First-principles data

HSE gives Mg3HfCo8 [P3m1] (remark: doubtful: it includes the strain energy of another functional's geometry) an E_f of -0.1 eV/atom. AM05 gives Pb3SnSe2Te2 [No. 123] (remark: doubtful: it includes the strain energy of another functional's geometry) an E_f of -0.4 eV/atom. SCAN predicts that tin molybdenum selenide (SnMoSe4) [No. 8] (remark: doubtful: it includes the strain energy of another functional's geometry) has an E_f of -0.2 eV/atom. MACE-MPA-0 (machine-learned potential) gives intermetallic Mg5PdIn [No. 123] an E_f of -0.3 eV/atom. GGA-PBEsol predicts that intermetallic IrRu6 [No. 166] has an E_f of 0.1 eV/atom. HSE predicts that BaAlTe2F [P4/mmm] (remark: doubtful: it includes the strain energy of another functional's geometry) has an E_f of -1.7 eV/atom. SG4 gives indium gold sulfide (InAuS) [No. 166] (remark: doubtful: it includes the strain energy of another functional's geometry) an E_f of 0.1 eV/atom. rMS-RPBEl predicts that tantalum tin sulfide (TaSn4S10) [No. 164] (remark: doubtful: it includes the strain energy of another functional's geometry) has an E_f of -0.4 eV/atom. r²SCAN predicts that molybdenum chromium titanium nitride (Mo2CrTiN4) [No. 164] has an E_f of -0.8 eV/atom. HSE gives Mn3Ge [Pm-3n] (remark: doubtful) an E_f of 0.0 eV/atom. HSE gives ordered Rb0.5Na0.5Mg0.5Cd0.5Bi [No. 25] an E_f of -0.4 eV/atom. HSE predicts that Hf2ZrSe5Te [No. 156] (remark: doubtful: it includes the strain energy of another functional's geometry) has an E_f of -1.4 eV/atom.